First-principles data

formula & symmetry & system & theory & remark & result \\
\hline
monoclinic HfO2 & - & complex formed by substitutional barium on the hafnium site and a copper interstitial defect (Ba_{Hf}–Cu_{i}), charge 0, spin 1/2, about C1 symmetry, nucleus: Ba with 7 O at 2.35 to 2.62 Å, part of the defect, 3.13 Å from the atom with the most spin & HSE06 & - & net spin on the atom (in its Voronoi cell) -0.001 electrons; net d spin on the atom (in its PAW sphere) -0.001 electrons \\
wurtzite GaN & P63mc & Ag on Ga's site, charge -1, spin 1/2, about C3v symmetry, nucleus: N with 4 Ga at 1.94 to 1.96 Å, 3.04 Å from the atom with the most spin, mean of 3 alike & r2SCAN on HSE06 geometries & - & quadrupole coupling eQVzz/h of ¹⁴N 0.09 MHz; net spin on the atom (in its Voronoi cell) 0.022 electrons \\
β-Ga2O3 & C2/m & Fe on Ga's site next to Li on Ga's site, charge +1, spin 3, on the Ga site with 4 O at a mean 1.84 Å and the Ga site with 6 O at a mean 2.00 Å, about C1 symmetry, nucleus: O with 2 Ga at 1.82 to 1.96 Å and 1 Fe at 1.97 Å, 1.97 Å from the atom with the most spin & HSE06 & - & isotropic ¹⁷O hyperfine coupling a -12.4 MHz; axial ¹⁷O hyperfine coupling b (A∥ = a + 2b) -2.00 MHz; quadrupole coupling eQVzz/h of ¹⁷O 4.92 MHz; field-gradient asymmetry η 0.51; net spin on the atom (in its Voronoi cell) 0.142 electrons; net s spin on the atom (in its PAW sphere) 0.009 electrons \\
an extra Y atom in amorphous La2O3 & - & Fermi level at mid-gap & DD-PBE0 on r2SCAN geometries & not checked against measurements; a learned potential made the glass & most stable charge state 3 e \\
Ga atom inserted into amorphous Ru46W28N26 & - & optimized from starting points in the largest free-volume pockets, avg. over sites & PBEsol on r2SCAN geometries & the same calculation in r2SCAN missed its lab check; a learned potential made the glass; the glass settled further at some sites; single hops understate the barrier to diffusion & barrier of the easiest single hop 1.41 eV \\
H-MoSTe/MoSe2 heterobilayer with AbA CaC stacking (top layer Te-Mo-S from the bottom up) & - & site order bottom to top, uppercase = anion, coherently strained layers & r2SCAN+rVV10 & not checked against measurements & valence band maximum relative to the vacuum above (at Γ) -6.122 eV; share of the valence band maximum on layer 1 from the bottom 2 %; share of the valence band maximum on layer 2 from the bottom 98 %; conduction band minimum relative to the vacuum above (at K) -5.471 eV; share of the conduction band minimum on layer 1 from the bottom 100 %; share of the conduction band minimum on layer 2 from the bottom 0.00 % \\
cubic GaP & - & substitutional copper on the gallium site (Cu_{Ga}), charge 0, spin 1, about C3v symmetry, nucleus: Ga with 4 P at 2.34 to 2.37 Å, 3.9 Å from the atom with the most spin, mean of 3 alike & HSE06 & sensitive to the k-mesh; rough, as it's sensitive to the k-mesh; the isotropic part lacks core polarization & isotropic ⁶⁹Ga hyperfine coupling a -19.5 MHz; axial ⁶⁹Ga hyperfine coupling b (A∥ = a + 2b) -0.46 MHz \\
Al(CH3)2ClF(ads) → Al(CH3)ClF(ads) + CH3(ads) on Al-terminated ZrAl3-type ZrAl3(110) & - & - & RPBE//rev-vdW-DF2 & this method puts whole depositions too far uphill & reaction energy (each species adsorbed separately) -0.08 eV \\
amorphous phase of In-Ga-Zn-O with 1:2:1 cation stoichiometry & - & O atom (bonded to 1 In and 2 Ga; 3.09 Å from the defect) at an O vacancy (charge +2; the missing O was bonded to 2 In, 1 Ga and 1 Zn; nearest metals Ga at 2.1 Å, In at 2.3 Å, Zn at 2.6 Å, In at 3.1 Å and Zn at 3.3 Å) & HSE06 on r2SCAN geometries & such values missed their lab check; a learned potential made the glass & quadrupole coupling C_Q of ¹⁷O 4.68 MHz \\
V_O near the a-La2O3/a-HfO2 interface & - & 4-coordinated site (all La) in amorphous La2O3, 2.3 Å away from interface 1 & HSE06 & one site in one model & net spin moment (charge state 0) 0.00 μB; shortest distance across the vacancy, La-La (charge state 0) 3.57 Å \\
amorphous ternary oxide containing gallium and zinc in a mole ratio of 1 to 1 & - & Ga atom (bonded to 4 O; 3.38 Å from the defect) at interstitial H (charge -1; as H on metal; nearest metals Zn at 1.7 Å, Zn at 1.7 Å, Ga at 3.1 Å, Ga at 3.2 Å and Ga at 3.4 Å) & HSE06 on r2SCAN geometries & such values missed their lab check; a learned potential made the glass; usually not the lowest form at this charge & quadrupole coupling C_Q of ⁷¹Ga 15.1 MHz \\
P_In defect near the interface between Al2O3 and In-terminated InP(001) & - & at 0.4 Å into InP off interface 1, the cation-terminated InP (001) upper face bordering Al2O3, with bonds to 3 O and 2 P & r2SCAN & one site in one model; one charge is only metastable; a charge may be bound only by the small cell; the same calculation in HSE06 missed its lab check & transition level above valence band of InP (0/-1) 1.57 eV; transition level above valence band of InP (0/-2) 1.41 eV \\
bixbyite Sc2O3 & - & hydrogen interstitial defect (H_{i}), charge -1, C3 symmetry, local vibrational mode: the 2nd highest of 2 & RPBE at r2SCAN's lattice & - & harmonic wavenumber (80-site cell, one k-point) 932 cm-1 \\
Rh1 Si1 & Pnma, orthorhombic & diffusion of interstitial carbon, [010] direction, where diffusivity is lowest & PBEsol + harmonic transition-state theory on rescaled r2SCAN geometries and vibrations & not checked against measurements & log10 of the diffusivity in m²/s (100 °C) -22.3; log10 of the diffusivity in m²/s (400 °C) -15.2; log10 of the diffusivity in m²/s (800 °C) -11.9; activation energy of diffusion (Arrhenius slope at 400 °C) 1.18 eV; log10 of the diffusion prefactor D0 in m²/s (400 °C) -6.3 \\
the aqueous oxidation of the Si-H bond of Si(SiH3)(SnH3)(OH)-H (a cluster model of SiGeSn) by peracetic acid & - & 3 further explicit waters, etchant at 1 mol/L, multistep oxidation & B3LYP-D4/C-PCM & this method missed its lab check & Gibbs energy rise at 25 °C (between the two points that set ωB97M-V's barrier) 80.4 kJ/mol \\
HfO2:Y (Pca2₁, 6.25% cation-site substitution, 1.56% of O sites vacant for charge balance) & - & (111) film, -1% biaxial strain, Hf30Y2O63 SQS cell, homogeneous polarization switching via Pbcm with O crossing the cation planes & r2SCAN & not checked against measurements & switching barrier 170.7 meV per formula unit; energy of the reversed state relative to the start, with the dopants left in place 6.2 meV per formula unit; spontaneous polarization (half the charge switched along c) 67.7 μC/cm² \\
CH3CH2I(a) → CH2CH2I(a) + H(a) on Ru(0001) precovered with 1.3 2,3-dimethylbutadiene/nm² & - & 1.59 nm² cell, dmbd: 2,3-dimethylbutadiene & harmonic transition-state theory on optB88-vdW//rev-vdW-DF2 & the same calculation in rev-vdW-DF2 missed its lab check on clean surfaces' barriers; may be too fast, as any rise to the separated fragments isn't counted; a reactant or product has no intact minimum; further bonds break past the saddle & log10 of the forward rate constant in s⁻¹ (200 °C) 12.3; log10 of the forward rate constant in s⁻¹ (300 °C) 12.4; log10 of the forward rate constant in s⁻¹ (400 °C) 12.5 \\
elementary step *CH3I → *CH3 + *I on the Ni/Si-terminated (010) facet of NiSi in the cell setting with b < a < c & - & - & rev-vdW-DF2 & not checked against measurements & reaction energy (each species adsorbed separately) -1.80 eV \\
C1 Si1 & F-43m, cubic & Ni substituting for Si at the Si-core Lomer edge dislocation, Burgers vector 1/2⟨110⟩, line along ⟨110⟩, glide plane (001), core structure: 5/7 ring, one defect per 12.3 Å of line & r2SCAN & the crystal between the cell's cores is strongly sheared & distance from Ni to its nearest atom (in the bulk, charge -1) 1.98 Å; Löwdin charge of Ni (in the bulk, charge -1) 1.12 e; Hirshfeld moment of Ni (in the bulk, charge -1) 1.56 μB \\
the 180° domain wall on (110) in polar orthorhombic (Pca21) Hf0.75Zr0.25O2 & - & a twin that exchanges a and b, by the operation (b,-a,-c), cations ordered with one Zr in each 12-atom cell & r2SCAN+rVV10 & - & mean bond length of Hf (inside a domain) 2.144 Å; mean bond length of Zr (inside a domain) 2.159 Å; mean bond length of Hf (at the wall) 2.159 Å; mean bond length of Zr (at the wall) 2.237 Å; mean bond length of Hf (at the moving wall's transition state) 2.174 Å; mean bond length of Zr (at the moving wall's transition state) 2.232 Å \\
monoclinic (P21/c) ZrO2 with Y on 3.12% of the cation sites and Cl on 1.56% of the anion sites & - & stress-free, one quasi-random Zr31YO63Cl cell & r2SCAN & - & mean static permittivity (at fixed strain) 20.5; lowest principal static permittivity (at fixed strain) 17.0; middle principal static permittivity (at fixed strain) 21.3; highest principal static permittivity (at fixed strain) 23.3 \\
the aqueous cleavage of the Si-O bond of SiF3-OSiH3 (a cluster model of SiO2) by OH⁻ & - & no further explicit waters, etchant at 1 mol/L, associative path & DLPNO-CCSD(T)/CBS//B3LYP-D4 plus ωB97M-V/SMD solvation & this method missed its lab check; with so few waters the separated reactants lie too high, so the etchant seems too reactive & Gibbs energy of the reactant complex relative to the separated reactants (25 °C) 16.3 kJ/mol; Gibbs energy of the intermediate relative to the separated reactants (adduct, 25 °C) -127.9 kJ/mol; Gibbs energy of the second transition state relative to the separated reactants (Si-O breaks and H transfer, 25 °C) -37.1 kJ/mol; Gibbs energy of the product complex relative to the separated reactants (25 °C) -87.4 kJ/mol \\
zinc-blende GaAs & F-43m, cubic & complex formed by substitutional tin on the gallium site and an arsenic vacancy defect (Sn_{Ga}–Vac_{As}), lowest formation energy configuration for each q & HSE06 & - & lowest principal value of the elastic dipole (positive if it expands the crystal) (charge +2, Fermi level at the valence band top) 2.8 eV; middle principal value of the elastic dipole (positive if it expands the crystal) (charge +2, Fermi level at the valence band top) 6.1 eV; highest principal value of the elastic dipole (positive if it expands the crystal) (charge +2, Fermi level at the valence band top) 6.1 eV \\
Ta atom inserted into amorphous W50Si20N30 & - & optimized from starting points in the largest free-volume pockets, avg. over sites & RPBE on r2SCAN geometries & the same calculation in r2SCAN missed its lab check; a learned potential made the glass; other atoms move most in some hops; an estimate, as the glass settled further at some sites; a lower path may be missing; some hops don't start from their lowest state; single hops understate the barrier to diffusion & solution energy at the easiest hop's saddle (against bulk Ta) 1.62 eV \\